Simulation summary

Q: What does PBEsol give for CoPt2Pd [P4/mmm, #123] (+−+− spin arrangement)?
A: The calculated Eg is 0.00 eV.